Computed values

Q: What does DFT (r2SCAN) give for the (001) surface of NdScGe (space group I4/mmm) (7.9 Å film)?
A: The surface energy σ is 0.71 J/m2.

Task: estimate the PET-MAD-S 1.6 (machine-learned potential) result for AlBaCu2(0 1 0) surface (space group Pmmn) (13.9 Å film).
Answer: surface energy σ 1.00 J/m2

Q: What does DFT-PBEsol give for Rh2Sc3(0001) surface (space group P-3m1) (11.0 Å film)?
A: The surface energy σ is 1.04 J/m2.

Q: What does DFT-PBEsol give for Nb11Ta(0 0 1) surface (space group Immm) (4.9 Å film)?
A: The surface energy σ is 2.48 J/m2.

Q: What does HISS give for the (10-10) surface of Hf2ZnC (space group P63/mmc) (14.0 Å film) (remark: doubtful: it includes the strain energy of another functional's geometry)?
A: The surface energy σ is 2.32 J/m2.

Q: What does hybrid DFT (HSE06) give for SbSc6Se5(0 1 0) surface (space group C2/m) (17.4 Å film) (remark: doubtful: it includes the strain energy of another functional's geometry)?
A: The surface energy σ is 0.80 J/m2.

Q: What does HISS give for the (110) surface of La8Ag2Al (space group C2/m) (9.8 Å film) (remark: doubtful: it includes the strain energy of another functional's geometry)?
A: The surface energy σ is 0.90 J/m2.

Task: estimate the hybrid DFT (HSE06) result for GeTaTi2(1 1 0) surface (space group P4/mmm) (11.7 Å film) (remark: doubtful: it includes the strain energy of another functional's geometry).
Answer: surface energy σ 2.00 J/m2